Calculated properties

Crystal  Space group  System  Theory  Remark  Result
aqueous reaction H7FO6Si5 (SMILES F[Si]12O[SiH2]O[SiH](O[SiH2]O1)O[SiH2]O2) + H3PO4 → H10FO10PSi5 (SMILES O=P(O)(O)O[Si]1(F)O[SiH2]O[SiH](O[SiH2]O)O[SiH2]O1)  -  1 M in pure H2O, no dissociation, no explicit solvent waters  PBE0-D3(BJ)/SMD//B3LYP-D4  checked against only a few measurements  change in Gibbs energy on reaction at 25 °C 11.5 kJ mol⁻¹
bilayer of a-Al2O3 on top of a-InGaZn4O7  -  Zn atom (bonded to 1 N at 1.90 Å and 3 O at 1.96 to 2.18 Å; bonded to the added N; 0.1 Å into the amorphous Al2O3 from the interface) at an O vacancy with 2 N in place of 2 O beside it (charge 0; 0.7 Å into the amorphous Al2O3 from the interface) in a stack  r2SCAN ΔSCF on HSE06 geometries  atoms' shifts narrowly missed their lab check; one small model of the interface; includes a wider rearrangement of the stack; atoms move off their sites  XPS binding-energy shift of Zn 2p from the same atom's defect-free value 0.19 eV
RhCl(CO)2 + Ga(CH3)3 → Rh(CH3)(CO)2 + Ga(CH3)2Cl (gas-phase ligand exchange)  -  -  r2SCAN-D4//ωB97X-D3(BJ)  not checked against measurements  enthalpy of reaction at 298 K -11.7 kJ mol⁻¹
polar o-HfO2 co-doped on the cation sublattice with Ba (3.12%) and Ta (6.25%)  -  cell relaxed to zero stress, single Hf29Ta2BaO64 SQS, all units switched together through Pbcm, oxygen penetrating the cation planes  DFT (PBEsol)  not checked against measurements  polarization reversal barrier 146.4 meV per formula unit; energy offset of the reversed-polarization state from the starting state, without dopant migration -0.2 meV per formula unit; Ps along c (ΔP/2) 67.3 μC/cm2
Ru2Al3  I4/mmm  randomly placed interstitial N atoms, 6.0 per 100 lattice sites  DFT (PBEsol)  -  smallest nearest-neighbour separation between nitrogen atoms 2.79 Å; closest N···Ru contact 1.92 Å; closest N···Al contact 1.74 Å; smallest nearest-neighbour separation between ruthenium atoms 2.89 Å; closest Ru···Al contact 2.41 Å; smallest nearest-neighbour separation between aluminum atoms 2.59 Å
an O vacancy near the interface of SiO2 on Si3N4 (model 2)  -  0.6 Å into the amorphous SiO2 from interface 1, at a site bonded to 2 Si  r2SCAN meta-GGA  one site in one model; the same calculation in HSE06 missed its lab check  +2/0 CTL referenced to the VBM of amorphous Si3N4 0.10 eV; 0/-1 CTL referenced to the VBM of amorphous Si3N4 2.71 eV
4H-CSi  -  defect pair of a hydrogen interstitial defect and a silicon-site vacancy (H_i–V_Si), lowest-energy configuration for each charge state  DD-r2SCAN  the spin is unsure; not checked against measurements  lowest eigenvalue of the elastic dipole tensor in charge state -1, with the Fermi level at the VBM (positive for lattice expansion) 1.7 eV; intermediate principal value of the elastic dipole tensor (positive = expansive) for charge state -1, Fermi level at the VBM 1.7 eV; largest eigenvalue of the defect force-dipole tensor at charge -1, with the Fermi level at the valence band edge (positive when the defect expands the lattice) 9.8 eV
SiH2Cl adsorbed on Si-terminated tetragonal WSi2(112) precovered with 4.8 CH3 per nm²  -  slab cell with a surface area of 1.24 nm²  rev-vdW-DF2  this method missed its lab check on clean surfaces; the surface itself rearranges; the layer rearranges into a higher form than its reference, and a lower one may exist  formation energy referenced to gas-phase SiH4, HCl and H2 -0.86 eV; change in adsorption energy relative to the clean surface (positive = weaker binding) 0.84 eV
bixbyite In2O3  Ia-3  defect pair of a magnesium substitutional on indium and a hafnium substitutional on indium (Mg_In–Hf_In), lowest-energy configuration for each charge state  HSE06 hybrid DFT  the supercell may bias an open shell's anisotropy; not checked against measurements  lowest (most negative or least positive) strain derivative of the formation energy among defect orientations, (001) biaxial tension, charge state +1, Fermi level at the valence band maximum 20 meV/%; largest (most positive) strain derivative of the formation energy among defect orientations, (001) biaxial tension, charge state +1, Fermi level at the valence band maximum 92 meV/%; dE_f/dε for uniaxial stress ∥ [110] (ε > 0 in tension, q = +1, EF = E_VBM, min. over orientations) 2 meV/%; max. dE_f/dε over orientations (uniaxial stress ∥ [110], tensile ε > 0, q = +1, EF = E_VBM) 38 meV/%
amorphous indium gallium zinc oxide with an atomic ratio of In:Ga:Zn = 1:4:1  -  In atom (bonded to 5 O and 1 H; to 6 O without the defect; 1.87 Å from the defect) at interstitial H (charge -1; as H on metal; nearest metals Ga at 1.8 Å, In at 1.9 Å, Ga at 2.2 Å, Ga at 3.2 Å and Ga at 3.3 Å)  LAK on r2SCAN geometries  such values missed their lab check, which had only other elements; a learned potential made the glass; usually not the lowest form at this charge; includes a lasting rearrangement of the glass  ¹¹⁵In NMR quadrupolar coupling parameter C_Q -158 MHz
gaseous SiPh(OMe)3  -  name: trimethoxy(phenyl)silane  G0W0@ωB97X-D3(BJ)//ωB97X-D3(BJ)  -  binding energy of occupied level 19 counted down from the HOMO, degenerate levels counted once 19.5 eV
gas-phase dissociation LaCl3(NMe3)⁻ → LaCl2(NMe3) + Cl⁻  -  -  ωB97M-V//ωB97X-D3(BJ)  not checked against measurements  energy change on dissociation at 0 K 2.61 eV
low-cristobalite SiO2(101) carrying 4.9 single (Q³) SiOH groups per 100 Å²  -  reaction B-O-H* + ZrCl4 → B-O-ZrCl3* + HCl (next cycle's ligand exchange; following O-H* + BCl3 → O-BCl2* + HCl and then O-BCl2* + H2O → O-BCl(OH)* + HCl and then O-BCl(OH)* + H2O → O-B(OH)2* + HCl; the grafted B is bonded to one O of the surface), A_cell = 1.63 nm²  r2SCAN+rVV10  -  zero-point energy correction to the activation barrier from the adsorbed state -0.15 eV; vibrational zero-point contribution to the saddle-point energy relative to the reactants at infinite separation -0.13 eV; vibrational zero-point contribution to the adsorption energy ΔE_ads in the pre-reaction complex 0.01 eV; ZPE correction to the reaction energy from separated reactants to separated products -0.14 eV
GaInO4Zn  R3m  cerium substitutional on zinc (Ce_Zn), ordered host, defect charge +2, carrier scattering of phonons omitted, direction-averaged  r2SCAN + T-matrix and Boltzmann transport  this method missed its lab check on dopants that give free carriers; the defect's scattering is probably a little low; the real, disordered material conducts heat much less well  critical defect concentration for a 10% drop in κL at 300 K 7.3e+18 cm⁻³; critical defect concentration for a 50% drop in κL at 300 K 1.7e+20 cm⁻³
reaction Rh(acac)(cod)* → Rh(acac)* + cod* on Rh(111) precovered with 1.3 acac per nm²  -  1.57 nm² cell, acac: acetylacetonate, cod: 1,5-cyclooctadiene  harmonic transition-state theory on r2SCAN+rVV10//rev-vdW-DF2  the same calculation in rev-vdW-DF2 missed its lab check on clean surfaces' barriers; the slab's lower magnetic state isn't used; may be too fast, as any rise to the separated fragments isn't counted  log₁₀ of the forward rate constant kf (s⁻¹) at 200 °C -11.7; log₁₀ of the forward rate constant kf (s⁻¹) at 300 °C -7.0; log₁₀ of the forward rate constant kf (s⁻¹) at 400 °C -3.8; log₁₀ of the reaction probability per gas-surface collision at 300 °C, without blocking by the layer -0.8
HfO2 in the polar orthorhombic Pca2₁ phase with La on 6.25% of the cation sublattice, layered by filling adjacent cation planes ⊥ b in turn, and charge-compensating vacancies on 1.56% of O sites  -  unstrained Hf30La2O63 supercell  r2SCAN+rVV10  not checked against measurements  ⟨ε∞⟩ 4.71